First-principles data

Crystal  System  Method  Remark  Result
amorphous InGaZnO_x (In/Ga/Zn molar ratio 10/1/1)  O atom (bonded to 2 In and 1 Zn; 3.77 Å from the defect) at an O vacancy holding two H (charge +2; as one H on metal and a hydroxyl; the missing O was bonded to 2 In and 1 Ga; nearest metals Ga at 1.8 Å, In at 2.0 Å, In at 2.3 Å, In at 3.2 Å and In at 3.5 Å)  r2SCAN  such values missed their lab check; a learned potential made the glass  ¹⁷O C_Q 4.02 MHz; asymmetry ηQ of the quadrupole coupling tensor 0.14
amorphous In-Zn-O with In:Zn = 1:1  O atom (bonded to 2 In and 2 Zn; 3.74 Å from the defect) at interstitial H (charge -1; as a hydroxyl; nearest metals In at 2.5 Å, In at 2.7 Å, In at 2.8 Å, In at 2.8 Å and In at 3.1 Å)  HSE06 on r2SCAN geometries  such values missed their lab check; a learned potential made the glass; it may ionize in a larger cell; metals trap two of the electrons, and in HSE06 such forms are almost never as stable as charge +1  ¹⁷O C_Q 2.74 MHz
amorphous In-Ga-Zn oxide (In:Ga:Zn = 5:1:3)  O atom (bonded to 3 In and 1 Zn at 1.98 to 2.28 Å), defect-free, quenched sample 5  HSE06 on r2SCAN geometries  such values missed their lab check; a learned potential made the glass  ¹⁷O C_Q -1.23 MHz
amorphous Ga-Zn-O with Ga:Zn = 2:1  O atom (bonded to 2 Ga and 2 Zn at 1.81 to 2.31 Å), sample 3, generated by quenching, no defect introduced  HSE06 on r2SCAN geometries  such values missed their lab check; a learned potential made the glass  ¹⁷O C_Q 3.95 MHz
amorphous In-Zn-O with In:Zn = 1:2  O atom (bonded to 2 In and 2 Zn; to 2 In and 1 Zn without the defect; 3.53 Å from the defect) at interstitial H (charge +1; as a hydroxyl; nearest metals Zn at 2.3 Å, Zn at 2.5 Å, In at 2.7 Å, In at 2.7 Å and In at 2.7 Å)  HSE06 on r2SCAN geometries  such values missed their lab check; a learned potential made the glass  ¹⁷O C_Q -2.71 MHz
amorphous In-Zn-O with In:Zn = 2:1  O atom (bonded to 2 In and 2 Zn; 2.87 Å from the defect) at an O vacancy holding one H (charge -1; as H on metal; the missing O was bonded to 3 In; nearest metals In at 1.9 Å, In at 2.0 Å, In at 2.7 Å, Zn at 3.0 Å and Zn at 3.1 Å)  HSE06 on r2SCAN geometries  such values missed their lab check; a learned potential made the glass; it may ionize in a larger cell; metals trap two of the electrons, and in HSE06 such forms are almost never as stable as charge +1  ¹⁷O C_Q 3.43 MHz
amorphous InGaZnO4 of low density (4.75 g/cm³)  O atom (bonded to 2 In and 2 Zn; 3.98 Å from the defect) at two interstitial H from a split H2 (charge 0; as one H on metal and a hydroxyl; the metals nearest to either H are In at 1.7 Å, Zn at 2.4 Å, Zn at 2.4 Å, In at 2.8 Å and Zn at 3.4 Å)  LAK on r2SCAN geometries  such values missed their lab check; a learned potential made the glass; the structure isn't a minimum in HSE06  ¹⁷O C_Q -1.44 MHz
amorphous InGaZnO_x (In/Ga/Zn molar ratio 5/1/6)  O atom (bonded to 3 In and 1 Zn; 3.51 Å from the defect) at an O vacancy (charge +2; the missing O was bonded to 4 Zn; nearest metals Zn at 2.0 Å, Zn at 2.1 Å, Zn at 2.1 Å, Zn at 2.3 Å and Ga at 3.3 Å)  LAK on r2SCAN geometries  such values missed their lab check; a learned potential made the glass; the sign means little, as η is near 1  ¹⁷O C_Q -2.26 MHz
amorphous InGaZnO_x (In/Ga/Zn molar ratio 4/1/1)  O atom (bonded to 2 In and 1 Ga; 2.66 Å from the defect) at interstitial H (charge -1; as H on metal; nearest metals Zn at 1.6 Å, In at 2.4 Å, Ga at 2.9 Å, In at 3.0 Å and In at 3.0 Å)  r2SCAN  such values missed their lab check; a learned potential made the glass; usually not the lowest form at this charge; the sign means little, as η is near 1  ¹⁷O C_Q 4.16 MHz; asymmetry ηQ of the quadrupole coupling tensor 0.97
Ga2O3 in the amorphous state  O atom (bonded to 3 Ga; 3.75 Å from the defect) at interstitial H (charge -1; as H on metal; nearest metals Ga at 1.6 Å, Ga at 2.3 Å, Ga at 3.0 Å, Ga at 3.1 Å and Ga at 3.2 Å)  LAK on r2SCAN geometries  such values missed their lab check; a learned potential made the glass; usually not the lowest form at this charge  ¹⁷O C_Q 4.66 MHz
amorphous Ga-Zn-O with Ga:Zn = 1:2  O atom (neighbours Zn at 1.89 Å (which has 4 O), Zn at 1.93 Å (4 O), Zn at 1.98 Å (4 O), Zn at 2.07 Å (4 O); 3.54 Å from the defect) at an O vacancy holding two H (charge 0; as two H on metals; the missing O was bonded to 1 Ga and 3 Zn; nearest metals Ga at 1.8 Å, Zn at 2.1 Å, Zn at 2.2 Å, Zn at 3.1 Å and Zn at 3.2 Å)  r2SCAN  such values missed their lab check; a learned potential made the glass; includes a lasting rearrangement of the glass  ¹⁷O C_Q 1.89 MHz; asymmetry ηQ of the quadrupole coupling tensor 0.73
amorphous InGaZnO_x (In/Ga/Zn molar ratio 1/1/4)  O atom (bonded to 1 Ga and 3 Zn; 2.96 Å from the defect) at an O vacancy with one H 4.2 Å away (charge -1; as H on metal; the missing O was bonded to 1 In and 3 Zn; the metals nearest to the vacant site are Ga at 1.5 Å, In at 1.8 Å, Zn at 2.5 Å, Zn at 2.6 Å and Zn at 3.3 Å)  HSE06 on r2SCAN geometries  such values missed their lab check; a learned potential made the glass; metals trap two of the electrons, and in HSE06 such forms are almost never as stable as charge +1; the sign means little, as η is near 1  ¹⁷O C_Q -3.12 MHz
amorphous In-Ga oxide (In:Ga = 2:1)  O atom (bonded to 2 In and 1 Ga; to 3 In and 1 Ga without the defect; 1.72 Å from the defect) at interstitial H (charge -1; as a hydroxyl; nearest metals Ga at 2.4 Å, In at 2.6 Å, Ga at 2.8 Å, In at 3.0 Å and In at 3.1 Å)  r2SCAN  such values missed their lab check; a learned potential made the glass; metals trap two of the electrons, and in HSE06 such forms are almost never as stable as charge +1  ¹⁷O C_Q 3.39 MHz; asymmetry ηQ of the quadrupole coupling tensor 0.68
amorphous In-Ga-Zn oxide (In:Ga:Zn = 2:3:1)  O atom (bonded to 1 In and 2 Ga; 3.28 Å from the defect) at an O vacancy (charge 0; the missing O was bonded to 1 In and 2 Ga; nearest metals Ga at 1.6 Å, In at 1.7 Å, Ga at 2.8 Å, Ga at 3.2 Å and Ga at 3.6 Å)  HSE06 on r2SCAN geometries  such values missed their lab check; a learned potential made the glass; includes a lasting rearrangement of the glass  ¹⁷O C_Q 5.77 MHz
amorphous InGaZnO_x (In/Ga/Zn molar ratio 3/2/1)  O atom (bonded to 1 In and 2 Ga; 3.80 Å from the defect) at an O vacancy (charge 0; the missing O was bonded to 2 In, 1 Ga and 1 Zn; nearest metals In at 1.7 Å, Ga at 1.8 Å, Zn at 2.2 Å, In at 2.4 Å and In at 3.4 Å)  r2SCAN  such values missed their lab check; a learned potential made the glass; the sign means little, as η is near 1  ¹⁷O C_Q -4.02 MHz; asymmetry ηQ of the quadrupole coupling tensor 1
amorphous Ga-Zn-O with Ga:Zn = 1:1  O atom (bonded to 2 Ga and 2 Zn; to 2 Ga and 1 Zn without the defect; 3.46 Å from the defect) at an O vacancy holding one H (charge -1; as H on metal; the missing O was bonded to 2 Ga and 1 Zn; nearest metals Zn at 1.7 Å, Ga at 1.7 Å, Ga at 2.1 Å, Zn at 3.4 Å and Ga at 3.5 Å)  LAK on r2SCAN geometries  such values missed their lab check; a learned potential made the glass; metals trap two of the electrons; the sign means little, as η is near 1  ¹⁷O C_Q -2.46 MHz
amorphous In-Ga oxide (In:Ga = 1:2)  O atom (bonded to 2 In and 1 Ga; 2.75 Å from the defect) at an O vacancy holding one H (charge +1; as H on metal; the missing O was bonded to 2 In and 1 Ga; nearest metals Ga at 1.7 Å, In at 2.1 Å, In at 2.3 Å, Ga at 3.4 Å and Ga at 3.5 Å)  r2SCAN  such values missed their lab check; a learned potential made the glass  ¹⁷O C_Q 5.94 MHz; asymmetry ηQ of the quadrupole coupling tensor 0.42
amorphous InGaZnO_x (In/Ga/Zn molar ratio 3/1/2)  O atom (bonded to 1 In, 1 Ga and 2 Zn; 3.45 Å from the defect) at an O vacancy with one H 2.3 Å away (charge -1; as H on metal; the missing O was bonded to 3 In and 1 Ga; the metals nearest to the vacant site are Ga at 1.8 Å, In at 2.1 Å, In at 2.3 Å, In at 2.7 Å and Zn at 3.0 Å)  r2SCAN  such values missed their lab check; a learned potential made the glass; the structure isn't a minimum in HSE06; it may ionize in a larger cell; metals trap two of the electrons, and in HSE06 such forms are almost never as stable as charge +1  ¹⁷O C_Q -2.41 MHz; asymmetry ηQ of the quadrupole coupling tensor 0.42
amorphous In-Ga-Zn oxide (In:Ga:Zn = 2:1:2)  O atom (bonded to 3 In and 1 Zn; 3.29 Å from the defect) at two interstitial H from a split H2 (charge 0; as one H on metal and a hydroxyl; the metals nearest to either H are Zn at 1.6 Å, In at 2.7 Å, In at 2.8 Å, Zn at 2.8 Å and In at 3.1 Å)  r2SCAN  such values missed their lab check; a learned potential made the glass  ¹⁷O C_Q 2.61 MHz; asymmetry ηQ of the quadrupole coupling tensor 0.75
amorphous InGaZnO_x (In/Ga/Zn molar ratio 1/3/2)  O atom (bonded to 2 Ga and 1 Zn; 2.91 Å from the defect) at interstitial H (charge +1; as a hydroxyl; nearest metals Ga at 2.4 Å, Zn at 2.6 Å, In at 3.0 Å, Ga at 3.1 Å and Zn at 3.3 Å)  HSE06 on r2SCAN geometries  such values missed their lab check; a learned potential made the glass  ¹⁷O C_Q 5.22 MHz
amorphous In-Zn oxide (In:Zn = 5:1)  O atom (bonded to 3 In at 2.01 to 2.17 Å), defect-free, quenched sample 3  HSE06 on r2SCAN geometries  such values missed their lab check; a learned potential made the glass  ¹⁷O C_Q -3.85 MHz
amorphous Ga-Zn oxide (Ga:Zn = 5:1)  O atom (bonded to 3 Ga; 2.73 Å from the defect) at an O vacancy (charge +2; the missing O was bonded to 3 Ga; nearest metals Ga at 1.8 Å, Ga at 1.9 Å, Ga at 2.6 Å, Ga at 3.2 Å and Ga at 3.3 Å)  LAK on r2SCAN geometries  such values missed their lab check; a learned potential made the glass; includes a lasting rearrangement of the glass  ¹⁷O C_Q 5.05 MHz
amorphous InGaZnO_x (In/Ga/Zn molar ratio 2/1/1)  O atom (neighbours Zn at 1.96 Å (which has 4 O), In at 2.12 Å (6 O), In at 2.22 Å (6 O), In at 2.32 Å (5 O); 2.15 Å from the defect) at an O vacancy (charge 0; the missing O was bonded to 3 In and 1 Zn; nearest metals In at 1.8 Å, Zn at 2.1 Å, In at 2.3 Å, In at 2.3 Å and Ga at 3.3 Å)  HSE06 on r2SCAN geometries  such values missed their lab check; a learned potential made the glass  ¹⁷O C_Q -2.78 MHz; asymmetry ηQ of the quadrupole coupling tensor 0.78
amorphous In-Zn oxide (In:Zn = 1:3)  O atom (bonded to 1 In and 3 Zn; 3.44 Å from the defect) at an O vacancy (charge 0; the missing O was bonded to 4 Zn; nearest metals Zn at 1.6 Å, Zn at 1.8 Å, Zn at 1.9 Å, Zn at 2.1 Å and Zn at 3.5 Å)  HSE06 on r2SCAN geometries  such values missed their lab check; a learned potential made the glass  ¹⁷O C_Q -2.38 MHz
amorphous In-Ga-O with In:Ga = 1:1  O atom (bonded to 4 In and 1 Ga; 2.93 Å from the defect) at an O vacancy holding one H (charge -1; as H on metal; the missing O was bonded to 4 In; nearest metals In at 2.0 Å, In at 2.1 Å, In at 2.3 Å, In at 2.4 Å and In at 3.8 Å)  HSE06 on r2SCAN geometries  such values missed their lab check; a learned potential made the glass; it may ionize in a larger cell; metals trap two of the electrons, and in HSE06 such forms are almost never as stable as charge +1; the sign means little, as η is near 1  ¹⁷O C_Q 1.87 MHz
amorphous Ga-Zn-O with Ga:Zn = 1:5  O atom (bonded to 1 Ga and 2 Zn; 3.02 Å from the defect) at interstitial H (charge +1; as a hydroxyl; nearest metals Zn at 2.4 Å, Ga at 2.5 Å, Zn at 2.6 Å, Ga at 2.6 Å and Zn at 2.8 Å)  LAK on r2SCAN geometries  such values missed their lab check; a learned potential made the glass  ¹⁷O C_Q 3.47 MHz
amorphous InGaZnO_x (In/Ga/Zn molar ratio 2/1/3)  O atom (bonded to 1 In and 2 Zn; 2.90 Å from the defect) at an O vacancy (charge +2; the missing O was bonded to 3 In and 1 Zn; nearest metals Zn at 2.1 Å, In at 2.2 Å, In at 2.4 Å, In at 2.6 Å and In at 3.5 Å)  HSE06 on r2SCAN geometries  such values missed their lab check; a learned potential made the glass; includes a lasting rearrangement of the glass  ¹⁷O C_Q 5.57 MHz
amorphous In-Zn-O with In:Zn = 1:5  O atom (bonded to 2 In and 2 Zn; 3.19 Å from the defect) at an O vacancy (charge +2; the missing O was bonded to 2 In and 2 Zn; nearest metals Zn at 2.3 Å, Zn at 2.4 Å, In at 2.4 Å, In at 2.7 Å and Zn at 2.9 Å)  r2SCAN  such values missed their lab check; a learned potential made the glass; the sign means little, as η is near 1  ¹⁷O C_Q 2.12 MHz; asymmetry ηQ of the quadrupole coupling tensor 0.96
amorphous In-Ga-O with In:Ga = 3:1  O atom (bonded to 4 In; 2.96 Å from the defect) at an O vacancy (charge +2; the missing O was bonded to 3 In and 1 Ga; nearest metals In at 2.2 Å, Ga at 2.2 Å, In at 2.3 Å, In at 2.5 Å and In at 3.3 Å)  LAK on r2SCAN geometries  such values missed their lab check; a learned potential made the glass; the structure isn't a minimum in HSE06  ¹⁷O C_Q 2.67 MHz
amorphous InGaZnO_x (In/Ga/Zn molar ratio 1/3/6)  O atom (bonded to 2 Ga and 1 Zn at 1.84 to 1.97 Å), sample 7, generated by quenching, no defect introduced  HSE06 on r2SCAN geometries  such values missed their lab check; a learned potential made the glass  ¹⁷O C_Q 5.51 MHz
In2O3 in the amorphous state  O atom (bonded to 4 In; 4.00 Å from the defect) at interstitial H (charge -1; as a hydroxyl; nearest metals In at 2.5 Å, In at 2.7 Å, In at 2.9 Å, In at 2.9 Å and In at 3.1 Å)  HSE06 on r2SCAN geometries  such values missed their lab check; a learned potential made the glass; the structure isn't a minimum in HSE06; it may ionize in a larger cell; metals trap two of the electrons, and in HSE06 such forms are almost never as stable as charge +1  ¹⁷O C_Q 2.41 MHz
amorphous InGaZnO_x (In/Ga/Zn molar ratio 1/4/1)  O atom (bonded to 1 In, 2 Ga and 1 Zn; 3.31 Å from the defect) at an O vacancy (charge 0; the missing O was bonded to 1 In, 1 Ga and 1 Zn; nearest metals Ga at 1.5 Å, In at 1.8 Å, Zn at 2.5 Å, Ga at 3.3 Å and Ga at 3.5 Å)  LAK on r2SCAN geometries  such values missed their lab check; a learned potential made the glass  ¹⁷O C_Q 1.63 MHz